## ZrBiAgS4 (011) (#74), terminated by a half layer of Bi, with Ag beneath
r2SCAN results
direction-averaged surface stress (tensile positive): -0.2 N/m